CoVO4 (C2/m) / DFT-PBEsol / bulk modulus 195 GPa
ordered TiPtS<sub>3</sub>Te<sub>0.5</sub>Se<sub>0.5</sub> (No. 1) / r²SCAN+D3(BJ) / bulk modulus 41 GPa
IrLaPtSi<sub>2</sub> (No. 129) / PET-OMAD-S (machine-learned potential) / bulk modulus 155 GPa
ordered Zr<sub>0.5</sub>Ti<sub>0.5</sub>SSe (No. 10) / HSE06+D3(BJ) / bulk modulus 47 GPa